Calculated properties

- PdRb2H6 (Fm-3m), -1% (001) biaxial strain: HSE06 hybrid DFT (remark: doubtful) m_e* 0.68 mₑ
- Si2C3 (C2/m), +1% uniaxial strain along [100]: r2SCAN meta-GGA m_e* 0.56 mₑ
- ordered Rb0.5Na0.5AgSe (C2/m): HSE06 hybrid DFT m_e* 0.46 mₑ
- PbBaTe2 (P4/mmm): r2SCAN meta-GGA m_e* 0.17 mₑ